First-principles data

Crystal  Space group  Theory  Remark  net magnetization [μB per atom]
SnGe$_2$O$_6$  #136  HSE  -  0.00
zirconium niobium nitride ZrNb$_3$N$_3$  #221  GGA-PBEsol  -  0.00
Nb2V5Cd7  P4/mmm  r²SCAN  the magnetic order is undecided  0.00
Heusler Fe$_2$TiGe  -  GGA-PBEsol  -  0.00
lithium tin arsenide LiSn$_2$As$_2$  #166  r²SCAN  -  0.00
Cu$_2$SbI$_2$  #160  HSE06+D3  -  0.00
NaPbPt6O8  Pm-3  GGA-PBEsol  -  0.00
Cu2CdP8  P-1  r²SCAN+rVV10  -  0.00